DFT results

PBE+D3(BJ) run on Bi2SeTe2 (R3m), isolated sheet, 2-layer (remark: doubtful) finished: ionization energy = 5.60 eV
r2SCAN run on ordered Si0.5Ge0.5 (0001) surface (R-3m), 6.5-Å-thick slab passivated with hydrogen finished: ionization energy = 4.98 eV
HSE06@PBE run on r-boron nitride, isolated sheet, 3-layer (remark: doubtful) finished: ionization energy = 6.68 eV
PBE+D3 run on lead tetrafluoride (PbF4) (I4/mmm), isolated sheet, 1L nanosheet finished: ionization energy = 10.52 eV